First-principles data

## antifluorite potassium telluride, -1% uniaxial strain along [001]
r2SCAN results
strain energy per atom: 0.284 meV atom⁻¹
uniaxial tensile stress (negative in compression): -0.184 GPa

## hexagonal diamond silicon, +1% uniaxial strain along [11-20]
modified Tersoff (force field) results
strain energy per atom: 1.122 meV atom⁻¹
uniaxial tensile stress (negative in compression): 1.802 GPa

## zinc-blende boron phosphide, +1.5% uniaxial strain along [111]
WC results
strain energy per atom: 3.211 meV atom⁻¹
uniaxial tensile stress (negative in compression): 5.764 GPa

## ZnO in F-43m, -4.5% uniaxial strain along [111]
MACE-MPA-0+D3(BJ) (machine-learned potential) results
strain energy per atom: 12.78 meV atom⁻¹
uniaxial tensile stress (negative in compression): -6.902 GPa